Calculated properties

compound, space group, case, functional, DOS within ~0.2 eV of E_F [states/eV per atom]
WB4, Immm, -0.75% biaxial strain in the (001) plane, rev-vdW-DF2, 0.086